Calculated properties

According to r2SCAN, CuSi₂P₃ (Imm2) has an orbital-resolved DOS at E_F for Cu 3d (eV⁻¹ per Cu atom) of 0.038, an orbital-resolved DOS at E_F for Si 3p (eV⁻¹ per Si atom) of 0.027 and an orbital-resolved DOS at E_F for P 3p (eV⁻¹ per P atom) of 0.048.
According to r2SCAN, La₅Ga₂Te (I4/mcm) has an electric field gradient V_zz at Ga of -5.14 ×10²¹ V/m², a η_Q(Ga) of 0.01, an absolute value of eQV_zz/h at the gallium nucleus of 21.3 MHz, a highest NQR transition frequency for Ga of 10.6 MHz, an electric field gradient V_zz at Te of -6.12 ×10²¹ V/m² and a η_Q(Te) of 0.00.